Calculated properties

Task: estimate the r2SCAN result for AuScO2 (space group R-3m).
Answer: elastic constant (C11) 216 GPa, elastic constant (C12) 75.5 GPa, elastic constant (C13) 113 GPa, elastic constant (C33) 382 GPa, elastic constant (C44) 17.8 GPa and elastic constant (C14) 1.1 GPa